First-principles data

ωB97M-V//r2SCAN+rVV10 run on α-cristobalite SiO2(101) with an F coverage of 4.9 nm⁻², ligand transfer F* + Si(CH3)4 → CH3* + SiF(CH3)3, which hands CH3 to a top Si atom (originally bonded to 3 O and 1 F), periodic surface cell, 1.63 nm² in area (remark: r2SCAN+rVV10 missed its lab check on barriers) finished: forward activation barrier starting from the adsorbed reactant = 2.51 eV, TS energy relative to separated reactants = 2.14 eV, barrier for the reverse step, starting from the adsorbed products = 2.81 eV, largest cumulative energy rise from any state to a later one on the reaction and desorption pathway = 2.51 eV